Computed values

When Zr<sub>8</sub>Si (space group I4/mmm) is calculated with r²SCAN, the electrons per atom (filled shells, Zr 4d) is 3.1, the band centre from the Fermi level (filled shells, Zr 4d) is -1.42 eV, the electrons per atom (filled shells, Si 3p) is 3.1 and the band centre from the Fermi level (filled shells, Si 3p) is -2.95 eV.
When iridium-193 Mössbauer spectra of PtIr<sub>2</sub>Rh (space group R3m) is calculated with r²SCAN, the mean isomer shift against Ir metal is 0.08 mm/s.
We ran r²SCAN on Ge<sub>3</sub>Si<sub>13</sub> (space group P1) and found that its bulk over shear modulus is 1.38, its longitudinal sound speed is 7.85 km/s, its transverse sound speed is 4.77 km/s, its mean sound speed is 5.27 km/s, its Debye temperature is 572 K and its minimum lattice thermal conductivity is 1.3 W/(m K).
We ran r²SCAN on ErZn12 (space group I4/mmm) and found that its bulk modulus is 96 GPa.
We ran r²SCAN on Rh<sub>4</sub>MgSr<sub>2</sub>Ge<sub>3</sub> (space group P-4m2) and found that its mean Bader basin volume (Sr) is 17.5 Å³, its mean Bader basin volume (Mg) is 6.1 Å³, its mean Bader basin volume (Rh) is 23.2 Å³ and its mean Bader basin volume (Ge) is 18.5 Å³.
When Ga<sub>2</sub>Y<sub>4</sub>Te (space group I-42d) is calculated with r²SCAN, the electrons per atom (filled shells, Te 5s) is 1.6, the band centre from the Fermi level (filled shells, Te 5s) is -12.67 eV, the electrons per atom (filled shells, Te 5p) is 4.4 and the band centre from the Fermi level (filled shells, Te 5p) is -4.44 eV.
When Y3InTe (space group P21/m) is calculated with r²SCAN+rVV10, the absorption of a small sphere in water (400 to 700 nm) is 21 μm²/μm³ and the absorption of a small sphere in water (700 to 1350 nm) is 7.5 μm²/μm³.
When Rh<sub>3</sub>SrSi<sub>2</sub> (space group P6/mmm) is calculated with r²SCAN, the field gradient Vzz (Sr) is 7.63 ×10²¹ V/m², the field gradient's asymmetry (Sr) is 0.00, the quadrupole coupling size (Sr) is 56.3 MHz, the highest NQR line (Sr) is 9.38 MHz, the field gradient Vzz (Rh) is 5.03 ×10²¹ V/m² and the field gradient's asymmetry (Rh) is 0.08.